DFT results

SevenNet-l3i5 (machine-learned potential) run on zinc silicon nitride (space group P3m1), (11-20) face, thickness t = 4.6 Å finished: E_surf = 1.2 J/m^2
LDA run on HfZr₂N₃ (space group P-3m1), (10-10) face, thickness t = 8.3 Å (remark: doubtful: it includes the strain energy of another functional's geometry) finished: E_surf = 3.2 J/m^2
PBE run on TaSiC₂ (space group P6₃mc), (11-20) face, thickness t = 6.4 Å finished: E_surf = 1.8 J/m^2
PBEsol run on ScTaC₂ (space group R-3m), (11-20) face, thickness t = 9.5 Å finished: E_surf = 3.4 J/m^2
r2SCAN run on B2 CoFe (space group Pm-3m), (110) face, thickness t = 10.0 Å (remark: doubtful: it includes the strain energy of another functional's geometry) finished: E_surf = 2.7 J/m^2
Tersoff (force field) run on CSi₃ (space group R3m), (11-20) face, thickness t = 5.0 Å finished: E_surf = 1.1 J/m^2
PBEsol run on ordered CuIn₀.₅Al₀.₅O₂ (space group P-3m1), (10-10) face, thickness t = 5.3 Å finished: E_surf = 0.7 J/m^2
PET-MAD-S 1.6 (machine-learned potential) run on Si4CGe3 (space group Cm), (010) surface, 9.2 Å film finished: E_surf = 1.0 J/m^2